DFT results

[r2SCAN on HSE06 geometries] m-hafnium(IV) oxide, complex formed by Al substituting for Hf and Sc substituting for Hf, charge -1, spin 1/2, about C1 symmetry, nucleus: Hf with 7 O at 2.07 to 2.22 Å, 3.14 Å from the atom with the most spin (remark: this charge is never the stable one; the isotropic part lacks core polarization): Hf-177 isotropic HFCC = -8.07 MHz, dipolar ¹⁷⁷Hf hyperfine coupling constant T (A∥ = a_iso + 2T) = -0.34 MHz